| formula | system | method | remark | result |
|---|---|---|---|---|
| the reaction Rh(EtCp)(chd)* → Rh(chd)* + (EtCp)* on Rh(100) | chd: 1,3-cyclohexadiene | harmonic transition-state theory on rev-vdW-DF2 | this method missed its lab check on barriers; the path may rise further; only an estimate, as no saddle converged | log10 of the forward rate constant in s⁻¹ (200 °C) 10.5; log10 of the forward rate constant in s⁻¹ (300 °C) 10.8; log10 of the forward rate constant in s⁻¹ (400 °C) 11.0; log10 of the backward rate constant in s⁻¹ (300 °C, per site at unit coverages) -13.9; log10 of the reaction probability per collision from the gas (300 °C) 0.0 |
| formation of cyclo[CCH2CH2CHCHCHCH2CH]* and H* from cyclo[CH2CH2CHCHCH2CHCHCH]* on the Ir(100) facet | - | harmonic transition-state theory on r2SCAN+rVV10//rev-vdW-DF2 | the same calculation in rev-vdW-DF2 missed its lab check on barriers | log10 of the forward rate constant in s⁻¹ (200 °C) 9.2; log10 of the forward rate constant in s⁻¹ (300 °C) 9.9; log10 of the forward rate constant in s⁻¹ (400 °C) 10.4; log10 of the backward rate constant in s⁻¹ (300 °C, per site at unit coverages) 6.6 |